Calculated properties

[DFT-r2SCAN] AuPd2Mn (Fm-3m): volume = 15.7 Å³/atom
[DFT-r2SCAN] Sc3ZrAs4 (Cmmm): elastic constant (C44) = 52.5 GPa, elastic constant (C55) = 96.3 GPa, elastic constant (C66) = 52.4 GPa
[DFT-r2SCAN] Al4CuMg (Cmcm): interband ε2 (0.5 eV) = 108, interband ε2 (0.75 eV) = 80, interband ε2 (1 eV) = 70, interband ε2 (1.25 eV) = 61, interband ε2 (1.5 eV) = 46, interband ε2 (2 eV) = 36
[DFT-r2SCAN] NiSr2As2 (C2/m): volume = 24.4 Å³/atom